{"formula": "Y-Cu-Ag compound YCu4Ag", "sg": "F-43m", "xc": "vdW-DF3-opt1", "formation enthalpy [eV per atom]": -0.26}